{"formula": "RhMnTe", "sg": "F4̄3m", "xc": "r²SCAN", "largest atomic moment [μB]": 4.06, "magnetisation [T]": 0.83, "size of the spin polarisation at Fermi level [%]": 65, "lead of parallel spins over the best other order [meV per magnetic atom]": 21}